DFT results

Formula  Symmetry  Theory  Result
CuSnSbSe3  P21/m  r²SCAN + SOC  VB spin splitting 0.00 meV; linear-in-k valence-band spin-splitting parameter 0.00 eV Å; conduction-band spin splitting 0.00 meV; spin-splitting parameter α of the conduction band 0.00 eV Å
NaCsSeO4  P63  r²SCAN + SOC  VB spin splitting 4 meV; conduction-band spin splitting 0.00 meV
Th2H2TeSe2  R-3m  r²SCAN + SOC  VB spin splitting 0.00 meV; linear-in-k valence-band spin-splitting parameter 0.00 eV Å; conduction-band spin splitting 0.00 meV; spin-splitting parameter α of the conduction band 0.00 eV Å
AuVO4  Cc  r²SCAN + SOC  VB spin splitting 210 meV; conduction-band spin splitting 43 meV
PaNa3Se4  Cmmm  r²SCAN + SOC  VB spin splitting 0.00 meV; linear-in-k valence-band spin-splitting parameter 0.00 eV Å; conduction-band spin splitting 0.00 meV; spin-splitting parameter α of the conduction band 0.00 eV Å
CrBa3N4  Pbca  r²SCAN + SOC  VB spin splitting 0.00 meV; linear-in-k valence-band spin-splitting parameter 0.00 eV Å; conduction-band spin splitting 0.00 meV; spin-splitting parameter α of the conduction band 0.00 eV Å
BaRh2Se4O12  P2/c  r²SCAN + SOC  VB spin splitting 0.00 meV; linear-in-k valence-band spin-splitting parameter 0.00 eV Å; conduction-band spin splitting 0.00 meV; spin-splitting parameter α of the conduction band 0.00 eV Å
Cs3OCl  Pnma  r²SCAN + SOC  VB spin splitting 0.00 meV; linear-in-k valence-band spin-splitting parameter 0.00 eV Å; conduction-band spin splitting 0.00 meV; spin-splitting parameter α of the conduction band 0.00 eV Å